Compound, Space group, Case, Theory, Calculated band gap [eV]
RuTa5, C2/m, "(100)-oriented surface, 19.4 Å slab", r2SCAN meta-GGA, 0.00